Simulation summary

Mg2CrNb2O8 (space group C2/c) | r²SCAN+U | field gradient Vzz (Mg): 1.44 ×10²¹ V/m² | field gradient's asymmetry (Mg): 0.53 | quadrupole coupling size (Mg): 6.92 MHz | highest NQR line (Mg): 1.98 MHz | field gradient Vzz (Cr): 6.80 ×10²¹ V/m² | field gradient's asymmetry (Cr): 0.00
ScHfFeNi (space group P4mm) | DFT (r2SCAN) | field gradient Vzz (Sc): -0.49 ×10²¹ V/m² | field gradient's asymmetry (Sc): 0.83 | quadrupole coupling size (Sc): 2.60 MHz | highest NQR line (Sc): 0.515 MHz | field gradient Vzz (Hf): 7.09 ×10²¹ V/m² | field gradient's asymmetry (Hf): 0.37
rhombohedral Na4Np3ZrS8 (space group R-3m) | DFT (r2SCAN) | field gradient Vzz (Zr): -1.23 ×10²¹ V/m² | field gradient's asymmetry (Zr): 0.00 | quadrupole coupling size (Zr): 5.23 MHz | highest NQR line (Zr): 1.57 MHz
tetragonal Sr2ZrTiO6 (space group P4mm) | DFT (r2SCAN) | field gradient Vzz (Zr): 9.60 ×10²¹ V/m² | field gradient's asymmetry (Zr): 0.00 | quadrupole coupling size (Zr): 40.8 MHz | highest NQR line (Zr): 12.3 MHz | field gradient Vzz (Ti): -4.97 ×10²¹ V/m² | field gradient's asymmetry (Ti): 0.00
monoclinic K2CeAcSe4 (space group P2/m) | r²SCAN+rVV10 | field gradient Vzz (Ac): 11.0 ×10²¹ V/m² | field gradient's asymmetry (Ac): 0.36
NbPd2Se3 (space group P21/m) | r²SCAN+rVV10 | field gradient Vzz (Nb): -2.73 ×10²¹ V/m² | field gradient's asymmetry (Nb): 0.90 | quadrupole coupling size (Nb): 21.1 MHz | highest NQR line (Nb): 3.28 MHz
inverse perovskite Sr3GeO (space group Pnma) | r²SCAN+rVV10 | field gradient Vzz (Ge): -2.57 ×10²¹ V/m² | field gradient's asymmetry (Ge): 1 | quadrupole coupling size (Ge): 12.2 MHz | highest NQR line (Ge): 1.86 MHz | field gradient Vzz (O): 0.169 ×10²¹ V/m² | field gradient's asymmetry (O): 0.34
monoclinic C4H8Br2CuN2O4 (space group C2/c) | r²SCAN+rVV10 | field gradient Vzz (N): 4.12 ×10²¹ V/m² | field gradient's asymmetry (N): 0.22 | quadrupole coupling size (N): 2.03 MHz | highest NQR line (N): 1.64 MHz | field gradient Vzz (Cu): -11.7 ×10²¹ V/m² | field gradient's asymmetry (Cu): 0.27
orthorhombic La2Ni9Ge (space group Cmmm) | DFT (r2SCAN) | field gradient Vzz (La): 7.06 ×10²¹ V/m² | field gradient's asymmetry (La): 0.28 | quadrupole coupling size (La): 35.2 MHz | highest NQR line (La): 7.48 MHz | field gradient Vzz (Ge): -2.46 ×10²¹ V/m² | field gradient's asymmetry (Ge): 0.82
hexagonal La3Pd2In3 (space group P-62m) | DFT (r2SCAN) | field gradient Vzz (La): -3.06 ×10²¹ V/m² | field gradient's asymmetry (La): 0.61 | quadrupole coupling size (La): 15.2 MHz | highest NQR line (La): 3.14 MHz | field gradient Vzz (Pd): 12.7 ×10²¹ V/m² | field gradient's asymmetry (Pd): 0.00
trigonal Rb3Sc(BO3)2 (space group P-3m1) | DFT (r2SCAN) | field gradient Vzz (Sc): 1.73 ×10²¹ V/m² | field gradient's asymmetry (Sc): 0.00 | quadrupole coupling size (Sc): 9.20 MHz | highest NQR line (Sc): 1.97 MHz | field gradient Vzz (B): 2.65 ×10²¹ V/m² | field gradient's asymmetry (B): 0.00
Ti8NiRh3 (space group P4/mmm) | DFT (r2SCAN) | field gradient Vzz (Ni): -1.85 ×10²¹ V/m² | field gradient's asymmetry (Ni): 0.00 | quadrupole coupling size (Ni): 7.24 MHz | highest NQR line (Ni): 3.62 MHz
orthorhombic HfCo6Ga6 (space group Immm) | DFT (r2SCAN) | field gradient Vzz (Hf): -7.16 ×10²¹ V/m² | field gradient's asymmetry (Hf): 0.50 | quadrupole coupling size (Hf): 583 MHz | highest NQR line (Hf): 122 MHz
tetragonal Pt2CuGe (space group P4/mmm) | DFT (r2SCAN) | field gradient Vzz (Cu): -5.26 ×10²¹ V/m² | field gradient's asymmetry (Cu): 0.00 | quadrupole coupling size (Cu): 28.0 MHz | highest NQR line (Cu): 14.0 MHz | field gradient Vzz (Ge): -3.50 ×10²¹ V/m² | field gradient's asymmetry (Ge): 0.00
monoclinic VW2MoCr (space group P21/m) | DFT (r2SCAN) | field gradient Vzz (V): 0.39 ×10²¹ V/m² | field gradient's asymmetry (V): 0.94 | quadrupole coupling size (V): 0.491 MHz | highest NQR line (V): 0.095 MHz | field gradient Vzz (Mo): -1.66 ×10²¹ V/m² | field gradient's asymmetry (Mo): 0.49
rhombohedral Hf2ZrFe9 (space group R-3m) | DFT (r2SCAN) | field gradient Vzz (Hf): 4.40 ×10²¹ V/m² | field gradient's asymmetry (Hf): 0.00 | quadrupole coupling size (Hf): 359 MHz | highest NQR line (Hf): 76.9 MHz | field gradient Vzz (Zr): 6.54 ×10²¹ V/m² | field gradient's asymmetry (Zr): 0.00
tetragonal BaCdAsF (space group P4/nmm) | DFT (r2SCAN) | field gradient Vzz (Ba): 4.41 ×10²¹ V/m² | field gradient's asymmetry (Ba): 0.00 | quadrupole coupling size (Ba): 25.1 MHz | highest NQR line (Ba): 12.6 MHz | field gradient Vzz (Cd): -1.52 ×10²¹ V/m² | field gradient's asymmetry (Cd): 0.00
KNaIn2Br8 (space group I-4m2) | r²SCAN+rVV10 | field gradient Vzz (K): 0.014 ×10²¹ V/m² | field gradient's asymmetry (K): 0.00 | quadrupole coupling size (K): 0.020 MHz | highest NQR line (K): 0.010 MHz | field gradient Vzz (Na): -0.169 ×10²¹ V/m² | field gradient's asymmetry (Na): 0.00
monoclinic K2ReBr2Cl4 (space group C2/m) | r²SCAN+rVV10 | field gradient Vzz (Cl): 13.8 ×10²¹ V/m² | field gradient's asymmetry (Cl): 0.01 | quadrupole coupling size (Cl): 27.3 MHz | highest NQR line (Cl): 13.7 MHz
tetragonal Ca2RhAu3Ga4 (space group P-4m2) | DFT (r2SCAN) | field gradient Vzz (Ca): 0.97 ×10²¹ V/m² | field gradient's asymmetry (Ca): 0.29 | quadrupole coupling size (Ca): 0.955 MHz | highest NQR line (Ca): 0.203 MHz
tetragonal Rb4PuO5 (space group I4/m) | r²SCAN+U | field gradient Vzz (Rb): 8.17 ×10²¹ V/m² | field gradient's asymmetry (Rb): 0.89 | quadrupole coupling size (Rb): 26.4 MHz | highest NQR line (Rb): 14.8 MHz
monoclinic SrAu2Sn2 (space group C2/m) | DFT (r2SCAN) | field gradient Vzz (Sr): -2.95 ×10²¹ V/m² | field gradient's asymmetry (Sr): 0.24 | quadrupole coupling size (Sr): 21.7 MHz | highest NQR line (Sr): 3.60 MHz | field gradient Vzz (Sn): 8.17 ×10²¹ V/m² | field gradient's asymmetry (Sn): 0.35
monoclinic GeS (space group P21/m) | r²SCAN+rVV10 | field gradient Vzz (Ge): -8.46 ×10²¹ V/m² | field gradient's asymmetry (Ge): 0.53 | quadrupole coupling size (Ge): 40.1 MHz | highest NQR line (Ge): 6.53 MHz | field gradient Vzz (S): -3.42 ×10²¹ V/m² | field gradient's asymmetry (S): 0.81
orthorhombic SrGa2Ge (space group Pnma) | DFT (r2SCAN) | field gradient Vzz (Sr): -1.56 ×10²¹ V/m² | field gradient's asymmetry (Sr): 0.91 | quadrupole coupling size (Sr): 11.5 MHz | highest NQR line (Sr): 1.79 MHz | field gradient Vzz (Ge): 5.86 ×10²¹ V/m² | field gradient's asymmetry (Ge): 0.23